Simulation summary

Ag2Cu2O3 (I41/amd); GGA-PBE; net magnetization 0.00 μB/atom
CsTl3F4 (R3m); r²SCAN; net magnetization 0.00 μB/atom
NaLaVO4 (P4/nmm); r²SCAN; net magnetization 0.00 μB/atom
NiCu6Zn (P4/mmm); r²SCAN; net magnetization 0.00 μB/atom